DFT results

According to DFT (r2SCAN), tetragonal Ag1 La5 Mg4 in P4/mmm has a density of states at the Fermi level of 0.80 per eV per atom.
At the DFT (r2SCAN) level, cubic La1 Ru4 Sb12 in Im-3 shows a K_0 of 104 GPa. Experimentally, it has a bulk modulus of 98 GPa (filled skutterudite).
According to DFT (r2SCAN), monoclinic Br6 Ga1 Rb2 Tl3 in C2/m has a r2SCAN band gap before spin-orbit correction of 2.82 eV.
According to r²SCAN+rVV10, triclinic C11H15N5O2 in P-1 has a n(N 2p) per atom summed over filled states of 3.7 and a DOS-weighted average of E − E_VBM over occupied N 2p states of -4.93 eV.